DFT results

In<sub>3</sub>Al<sub>3</sub>Ga<sub>2</sub>As<sub>8</sub> (space group Pm, no. 6) by DFT (PBEsol) (remark: doubtful: it includes the strain energy of another functional's geometry) → In<sub>3</sub>Ga<sub>5</sub>As<sub>8</sub>–In<sub>3</sub>Al<sub>5</sub>As<sub>8</sub> mixing energy (Amm2 endmembers as reference) 0.415 meV atom⁻¹